First-principles data

Rb₂NaAu₃Bi₂ (R3m, rhombohedral)
functional: r2SCAN+rVV10
calculated direct band gap: 0.83 eV

Lu₃SeSF₅ (P6₃mc, hexagonal)
functional: HSE06 hybrid DFT
calculated direct band gap: 3.57 eV

Ag₂HgBr₄ (I4̄, tetragonal)
functional: HSE06 hybrid DFT
calculated direct band gap: 2.34 eV

TaBO₄ (I4₁/a, tetragonal)
functional: HSE06 hybrid DFT
calculated direct band gap: 4.90 eV

SrCaAs (I4/mmm, tetragonal)
functional: r2SCANh
calculated direct band gap: 0.69 eV
ρ: 3.74 g/cm³

Ba₃GaS₄Cl (I4/mcm, tetragonal)
functional: r2SCAN meta-GGA
calculated direct band gap: 3.38 eV

Tl₂SiS₃ (P1̄, triclinic)
functional: HSE06 hybrid DFT
calculated direct band gap: 2.74 eV
experiment: band gap 2.6 eV

Bi2O3 (P-3m1)
functional: DFT (PBE)
calculated direct band gap: 1.60 eV
experiment: Bi2O3 (β, tetragonal, P-421c): band gap 2.58 eV

perovskite KNiF₃
functional: r2SCAN+U+rVV10
calculated direct band gap: 5.12 eV
experiment: band gap 6.2 eV (cubic perovskite, approximate value)

Ra2AcNbO6 (I4/m)
functional: HSE06 hybrid DFT
calculated direct band gap: 4.64 eV
ρ: 8.39 g/cm³
energy above the lowest-energy combination of other phases: 16 meV/atom

PtCr₂O₈ (C2/m, monoclinic)
functional: r2SCAN+rVV10
calculated direct band gap: 1.37 eV

Tl₃PS₄ (P1̄, triclinic)
functional: HSE06 hybrid DFT
calculated direct band gap: 2.70 eV
experiment: Tl3PS4 (Pnma): band gap 2.2 eV (from P K emission and absorption edges, error 0.3 eV, X-ray emission and absorption)

Li₃ZnAlS₄ (P2₁, monoclinic)
functional: r2SCANh
calculated direct band gap: 4.81 eV
ρ: 2.41 g/cm³
energy above the lowest-energy combination of other phases: 38 meV/atom

YbZnF₄ (I4₁/a, tetragonal)
functional: HSE06 hybrid DFT
calculated direct band gap: 0.54 eV

LaAgTi₂O₆ (P4/mmm, tetragonal)
functional: HSE06 hybrid DFT
calculated direct band gap: 3.66 eV
ρ: 6.27 g/cm³
energy above the lowest-energy combination of other phases: 31 meV/atom

MnPO₄ (C2/c, monoclinic)
functional: r2SCAN+U+rVV10
calculated direct band gap: 1.30 eV

Na₂BaSn (P6₃mc, hexagonal)
functional: HSE06 hybrid DFT
calculated direct band gap: 0.53 eV
ρ: 3.51 g/cm³
energy above the lowest-energy combination of other phases: 3 meV/atom

Fr2KYCl6 (C2/m)
functional: r2SCAN0
calculated direct band gap: 7.50 eV
ρ: 3.71 g/cm³
energy above the lowest-energy combination of other phases: -29 meV/atom

KCo₂Te₂ (Cmmm, orthorhombic)
functional: r2SCAN meta-GGA
calculated direct band gap: 0.57 eV

BaZnBr₄ (I4₁/a, tetragonal)
functional: HSE06 hybrid DFT
calculated direct band gap: 4.90 eV

YF₃ (Cmcm, orthorhombic)
functional: HSE06 hybrid DFT
calculated direct band gap: 9.96 eV
ρ: 5.02 g/cm³
energy above the lowest-energy combination of other phases: 29 meV/atom
experiment: YF3 (Pnma): density 5.069 g/cm³

RbGeIO₆ (P312, trigonal)
functional: HSE06 hybrid DFT
calculated direct band gap: 4.78 eV

BiCrO3 (C2)
functional: r2SCAN+U
calculated direct band gap: 0.38 eV

Fr₃Ra₂SbBr₄ (P3̄m1, trigonal)
functional: HSE06 hybrid DFT
calculated direct band gap: 1.22 eV

K₂NiF₆ (Fm3̄m, cubic)
functional: r2SCAN+rVV10
calculated direct band gap: 2.49 eV

BaBiSe2F (P4/nmm)
functional: HSE06 hybrid DFT
calculated direct band gap: 1.05 eV

AlSbTe (Ima2, orthorhombic)
functional: r2SCANh
calculated direct band gap: 2.17 eV
ρ: 3.56 g/cm³
energy above the lowest-energy combination of other phases: 16 meV/atom

CaZrTeO₆ (P312, trigonal)
functional: HSE06 hybrid DFT
calculated direct band gap: 4.75 eV

CsMn₄AsSe₃ (Amm2, orthorhombic)
functional: HSE06 hybrid DFT
calculated direct band gap: 2.52 eV
ρ: 3.83 g/cm³

Mn2V4O13 (P-1)
functional: r2SCAN+U
calculated direct band gap: 1.96 eV

LiPbF3 (P63)
functional: HSE06 hybrid DFT
calculated direct band gap: 6.41 eV

BaSrPb (Pnma, orthorhombic)
functional: HSE06 hybrid DFT
calculated direct band gap: 0.43 eV